Compound  System  Functional  Remark  Result
monolayer CuInP₂Se₆ in the CuInP₂S₆ structure  P_up state at a biaxial strain of +1%, relaxed from a polar geometry  HSE06 on r2SCAN+rVV10 geometries  not checked against measurements  calculated VBM–CBM gap 1.97 eV
polar orthorhombic (Pca21) ZrO2 with uncompensated vacancies on 3.12% of the O sites  clamped to the polar phase's (111) plane at 0% biaxial strain, in its own lowest orientation, Zr32O62 cell  HSE06 on r2SCAN+rVV10 geometries  not checked against measurements  calculated VBM–CBM gap (counting any defect levels) 2.22 eV
anatase TiO₂ with boron replacing 3 of the titanium atoms and 1 boron interstitial in every 16 formula units  lowest-energy configuration found, zero stress, space group P1  HSE06 on r2SCAN+rVV10 geometries  not checked against measurements  calculated VBM–CBM gap 4.31 eV
polar Pca2₁ ZrO₂ with cation-site fractions of 6.25% Sr and 6.25% W  relaxed lattice parameters and positions (zero stress), one Zr₂₈Sr₂W₂O₆₄ SQS, no configurational averaging  HSE06 on r2SCAN+rVV10 geometries  not checked against measurements  calculated VBM–CBM gap (counting any defect levels) 4.04 eV
barium-doped Hf₀.₂₅Zr₀.₇₅O₂, antipolar orthorhombic phase (Pbca), 6.25% of cation sites doped, 3.12% of oxygen sites vacant as compensation  relaxed lattice parameters and positions (zero stress), one Zr₂₃Hf₇Ba₂O₆₂ SQS, no configurational averaging  HSE06 on r2SCAN+rVV10 geometries  not checked against measurements  calculated VBM–CBM gap (counting any defect levels) 5.38 eV
wurtzite AlN with Mg on 4.17% of the cation sites and Ge on 4.17% of the cation sites  stress-free, one quasi-random Al44Mg2Ge2N48 cell  HSE06 on r2SCAN+rVV10 geometries  this method missed its lab check  calculated VBM–CBM gap (counting any defect levels) 5.14 eV
polar orthorhombic (Pca21) Hf0.5Zr0.5O2 with Sc on 6.25% of the cation sites and H on 3.12% of the anion sites  stress-free, one quasi-random Hf15Zr15Sc2O62H2 cell, lowest unconstrained path found for polarization reversal in 32 formula units  HSE06 on r2SCAN+rVV10 geometries  -  calculated VBM–CBM gap (at the transition state) 5.51 eV
rock salt AlN with In on 8.33% of the cation sites and La on 8.33% of the cation sites  stress-free, one quasi-random Al40In4La4N48 cell  HSE06 on r2SCAN+rVV10 geometries  this method missed its lab check  calculated VBM–CBM gap (counting any defect levels) 3.64 eV
rock salt GaN with Mg on 16.7% of the cation sites and Ta on 8.33% of the cation sites  stress-free, one quasi-random Ga36Mg8Ta4N48 cell  DFT (r2SCAN)  the same calculation in HSE06 missed its lab check  calculated VBM–CBM gap (counting any defect levels) 2.16 eV
antipolar orthorhombic Hf₀.₅Zr₀.₅O₂ (Pbca) with 6.25% of the cations replaced by Sc and 3.12% of the anions by Cl  relaxed lattice parameters and positions (zero stress), one Hf₁₅Zr₁₅Sc₂O₆₂Cl₂ SQS, no configurational averaging  DFT-LDA  not checked against measurements  calculated VBM–CBM gap (counting any defect levels) 3.83 eV
Mn-doped wurtzite ZnO with Mn on 33.3% of cation sites  stress-free, single Zn₃₂Mn₁₆O₄₈ special quasirandom structure, lowest-barrier path found without constraints for polarization reversal in 48 formula units  HSE06 on r2SCAN+rVV10 geometries  an electronic state is unsure; a structure has almost no gap, so the k-mesh may be too coarse  calculated VBM–CBM gap (at the transition state) 0.85 eV
Janus monolayer NbOClI of NbOI₂ type with Cl on top and I on the bottom  geometry optimization started from a polar phase  HSE06 on r2SCAN+rVV10 geometries  not checked against measurements  calculated VBM–CBM gap 1.75 eV
vacancy-compensated Sr-doped Pca2₁ Hf₀.₅Zr₀.₅O₂, Sr on 6.25% of cation sites and vacancies on 3.12% of O sites  biaxially strained (+2%) (111) film, single Hf₁₅Zr₁₅Sr₂O₆₂ SQS, coherent polarization reversal, O-crossing path through Pbcm (cation planes traversed)  HSE06 on r2SCAN+rVV10 geometries  -  calculated VBM–CBM gap (at the transition state) 4.97 eV
polar orthorhombic Hf₀.₅Zr₀.₅O₂ (space group Pca2_1) with 3.12% of the cations replaced by Y and 1.56% of the anions replaced by F  relaxed lattice parameters and positions (zero stress), one Zr₁₆Hf₁₅YO₆₃F SQS, no configurational averaging  hybrid DFT (HSE06)  not checked against measurements  calculated VBM–CBM gap (counting any defect levels) 5.73 eV
polar Pca2₁ ZrO₂ with cation-site fractions of 3.12% Sc and 3.12% V  unstressed, one Zr₃₀ScVO₆₄ SQS, uniform polarization inversion, SA-type oxygen displacement across the cation planes, Pbcm structure on the path  HSE06 on r2SCAN+rVV10 geometries  -  calculated VBM–CBM gap (at the transition state) 3.18 eV
charge-compensated Zn-doped tetragonal ZrO₂ (P42/nmc) with Zn on 3.12% of cation sites and vacancies on 1.56% of O sites  ε_xx = ε_yy = 0% referred to the polar phase's (001) plane, this phase's own lowest-energy orientation, one SQS realization, Zr₃₁ZnO₆₃  HSE06 on r2SCAN+rVV10 geometries  not checked against measurements  calculated VBM–CBM gap (counting any defect levels) 5.55 eV
polar orthorhombic (Pca21) HfO2 with Al on 3.12% of the cation sites, Y on 3.12% of the cation sites and compensating vacancies on 1.56% of the O sites  stress-free, one quasi-random Hf30AlYO63 cell  HSE06 on r2SCAN+rVV10 geometries  not checked against measurements  calculated VBM–CBM gap (counting any defect levels) 5.41 eV
monolayer boron phosphide on a polar monolayer of α-In2Se3-type Ga2Se3  2×2 on √3×√3 cells, rotated by 30°, the polar layer strained to fit, the polar layer's dipole towards boron phosphide, which lies on its fourfold side  r2SCAN+rVV10  not checked against measurements  calculated VBM–CBM gap 0.54 eV
vacancy-compensated Sc-doped Pca2₁ Hf₀.₅Zr₀.₅O₂, Sc on 12.5% of cation sites and vacancies on 3.12% of O sites  ε_xx = ε_yy = -2% referred to the polar phase's (111) plane, this phase's own lowest-energy orientation, one SQS realization, Hf₁₄Zr₁₄Sc₄O₆₂  r2SCAN+rVV10  not checked against measurements; the best-oriented polar phase is strongly distorted  calculated VBM–CBM gap (counting any defect levels) 4.16 eV
vacancy-compensated Y-doped Pca2₁ HfO₂, Y on 12.5% of cation sites and vacancies on 3.12% of O sites  (001)-oriented film at 0% epitaxial strain, biaxial, one Hf₂₈Y₄O₆₂ special quasirandom structure, uniform switching in which polar layers become spacers and vice versa  HSE06 on r2SCAN+rVV10 geometries  -  calculated VBM–CBM gap (at the transition state) 5.60 eV
perovskite compound NaTaO₃  biaxially strained (111) film, ε = 0%, Pnma structure  DFT (PBEsol)  not checked against measurements; functionals give different space groups  calculated VBM–CBM gap 2.66 eV
polar orthorhombic (Pca21) ZrO2 with Gd on 12.5% of the cation sites and compensating vacancies on 3.12% of the O sites  (001) film at +2% biaxial strain, one quasi-random Zr28Gd4O62 cell  DFT (PBEsol)  not checked against measurements; a more distorted form of the stress-free polar phase is lower; 4f levels left out  calculated VBM–CBM gap (counting any defect levels) 3.47 eV
tetragonal (P42/nmc) HfO2 with Gd on 6.25% of the cation sites and compensating vacancies on 1.56% of the O sites  clamped to the polar phase's (001) plane at -1% biaxial strain, in its own lowest orientation, one quasi-random Hf30Gd2O63 cell  DFT (PBEsol)  not checked against measurements; the tetragonal cell is distorted, and is tetragonal only on average; 4f levels left out  calculated VBM–CBM gap (counting any defect levels) 4.39 eV
Mg-Zr co-doped wurtzite Al₀.₇₅Sc₀.₂₅N with 2.08% Mg and 2.08% Zr on the cation sites  relaxed lattice parameters and positions (zero stress), one Al₃₄Sc₁₂ZrMgN₄₈ SQS, no configurational averaging  HSE06 on r2SCAN+rVV10 geometries  this method missed its lab check  calculated VBM–CBM gap (counting any defect levels) 4.71 eV
P21/c HfO₂ with 3.12% of the cations replaced by Mg and 3.12% by W  relaxed lattice parameters and positions (zero stress), one Hf₃₀MgWO₆₄ SQS, no configurational averaging  hybrid DFT (HSE06)  not checked against measurements  calculated VBM–CBM gap (counting any defect levels) 3.77 eV
layered hexagonal phase of GaN containing lithium at 4.17% and tantalum at 4.17% of the cation sites, constrained to stay flat  relaxed lattice parameters and positions (zero stress), one Ga₄₄Li₂Ta₂N₄₈ SQS, no configurational averaging  DFT (r2SCAN)  the same calculation in HSE06 missed its lab check  calculated VBM–CBM gap (counting any defect levels) 1.70 eV
a bilayer of WSiGeN4 (N-Ge-N-W-N-Si-N from the bottom) on MoSi2N4 in AbBcBbA BaAcAaB stacking  sites lettered from the bottom, anions in capitals, strained to a common lattice  HSE06 on r2SCAN+rVV10 geometries  not checked against measurements  calculated VBM–CBM gap 2.14 eV
wurtzite Al₀.₆₇Sc₀.₃₃N with 2.08% of the anions replaced by P  relaxed lattice parameters and positions (zero stress), one Al₃₂Sc₁₆PN₄₇ SQS, no configurational averaging  HSE06 on r2SCAN+rVV10 geometries  this method missed its lab check  calculated VBM–CBM gap (counting any defect levels) 3.85 eV
Ce:ZrO₂ in the antipolar Pbca phase, 6.25 cation% Ce  ε_xx = ε_yy = +1% referred to the polar phase's (111) plane, this phase's own lowest-energy orientation, one SQS realization, Zr₃₀Ce₂O₆₄  r2SCAN+rVV10  not checked against measurements  calculated VBM–CBM gap (counting any defect levels) 2.42 eV
polar orthorhombic (Pca21) ZrO2 with La on 3.12% of the cation sites and V on 3.12% of the cation sites  stress-free, one quasi-random Zr30LaVO64 cell, uniform polarization reversal with the polar and spacer layers swapping roles  HSE06 on r2SCAN+rVV10 geometries  -  calculated VBM–CBM gap (at the transition state) 3.61 eV
wurtzite Al₀.₇₅Sc₀.₂₅N with zirconium substituted on 6.25% of cation sites and a compensating cation-vacancy concentration of 2.08% of cation sites  (0001) thin film under +3% biaxial strain, one quasirandom Al₃₂Sc₁₂Zr₃N₄₈ supercell  r2SCAN+rVV10  the same calculation in HSE06 missed its lab check  calculated VBM–CBM gap (counting any defect levels) 2.71 eV
perovskite-type BaZrO₃ in which hafnium replaces 6 of the zirconium atoms in 8 formula units  one special quasirandom structure, stress-free, space group P4/mmm  HSE06 on r2SCAN+rVV10 geometries  not checked against measurements  calculated VBM–CBM gap 5.02 eV